Computed values

monoclinic In₃Ga₂P₄Sb [Cm] / PBEsol / ΔHf: -0.22 eV per atom
tetragonal ordered In₀.₄Al₀.₆P [I4̄m2] / LDA / ΔHf: -0.45 eV per atom
orthorhombic K₂AuBrCl₃ [Amm2] / r2SCAN / ΔHf: -1.43 eV per atom
tetragonal RbMg₄Sb₃ [P4/mmm] / PBEsol+D3 (remark: doubtful: it includes the strain energy of another functional's geometry) / ΔHf: -0.48 eV per atom
tetragonal Ti₂NiAg [P4mm] / PET-OMat-S (machine-learned potential) / ΔHf: -0.18 eV per atom
tetragonal SrIr₂In₂ [I4/mmm] / r2SCAN / ΔHf: -0.44 eV per atom
tetragonal YIr₂Ga₂ [I4/mmm] / HSE06 / ΔHf: -0.86 eV per atom
rhombohedral MgZn₃S₂Te₂ [R3m] / r2SCAN+rVV10 (remark: doubtful: it includes the strain energy of another functional's geometry) / ΔHf: -0.78 eV per atom